RPBE run on a regular In-O bond near the interface of amorphous SiO2 on amorphous InGaZnO4, 1.8 Å into the amorphous InGaZnO4 from interface 1, total charge 0, reaction: among the atoms of In-O + HF, a step that breaks In-O, In-O, Zn-O, Zn-F, Zn-O and O-H and forms In-O, In-F, Zn-O, Zn-O and O-H (remark: one path at one site in one model; a more direct path may be much lower; may include a change elsewhere in the stack; not checked against measurements) finished: transition-state energy relative to the isolated neutral site and gas-phase HF = 1.63 eV
r²SCAN run on amorphous indium gallium zinc oxide with an atomic ratio of In:Ga:Zn = 1:4:1, Ga atom (bonded to 4 O; 3.41 Å from the defect) at an O vacancy holding two H (charge 0; as two H on metals; the missing O was bonded to 3 Ga; nearest metals Ga at 1.8 Å, Ga at 2.0 Å, Ga at 2.4 Å, Ga at 2.8 Å and Zn at 3.2 Å) (remark: not checked against measurements; a learned potential made the glass; with the core hole its sign may differ) finished: initial-state gallium 1s core-electron binding energy minus its mean value in the film without defects = 0.17 eV, Ga 1s binding energy shift without final-state effects, relative to the same atom in the absence of the defect = 0.00 eV
rev-vdW-DF2//r2SCAN+rVV10 run on a-HfO2 with 6.7 F/nm², reaction Hf* + 4 F* + CO(g) → Hf vacancy + HfF4(CO)(g) at a top Hf atom (originally bonded to 5 F and 1 O), 1.19 nm² surface cell (remark: not checked against measurements; one patch of a glass that a learned potential made; the surface is metastable, as it has a lower form) finished: ΔE_overall per atom removed = 3.12 eV
r2SCAN-D4//ωB97X-D3(BJ) run on gas-phase EI fragmentation SiCl(NCO) + e⁻ → [Si(NCO)]⁺ + Cl + 2e⁻ (remark: not checked against measurements) finished: thermochemical reaction threshold ΔE(0 K) = 11.51 eV
ωB97M-V//r2SCAN+rVV10 run on (100) surface of δ-ZnCl2, reaction Zn* + 2 Cl* → Zn vacancy + ZnCl2(g) at a top Zn atom (originally bonded to 4 Cl), 1.82 nm² surface cell (remark: not checked against measurements) finished: etch product desorption energy = 2.52 eV
ωB97M-V//ωB97X-D3(BJ) run on MoF(OH)⁻(g) → Mo(OH)(g) + F⁻(g) (remark: not checked against measurements; a ground state's spin is unsure) finished: 0 K dissociation energy = 2.95 eV
HSE06 (relaxed in HSE06) run on oxygen vacancy, amorphous InGaZnO4, 3 K/ps cooling, independent structural model 7 with 168 atoms (remark: a learned potential made the glass; not checked against measurements; the RPA puts such levels lower in energy) finished: CTL (+2/0) depth from the CBM, most stable site at each charge = 0.20 eV
RPBE//rev-vdW-DF2 run on surface reaction SiCl3I(a) → SiCl2I(a) + Cl(a) on the Si termination of hexagonal MoSi2(10-11) (remark: the surface itself rearranges) finished: apparent activation barrier, referenced to the gas-phase reactant = 1.51 eV